Computed values

formula; space group; case; method; remark; result
Ca2CrO3I; P4/nmm; -; LDA; without LO-TO splitting; highest Γ-point phonon frequency 732 cm-1
LaBaO2Br; I4mm; -; PBEsol; -; average electron effective mass 0.48 m_e
MoPt3; Pm-3m; +1.5% biaxial strain in the (001) plane, other dimensions held; HSE06; -; calculated band-gap energy 0.0 eV
InSbTe4; P-1; -; SevenNet-l3i5 (machine-learned potential); -; formation enthalpy -0.1 eV/atom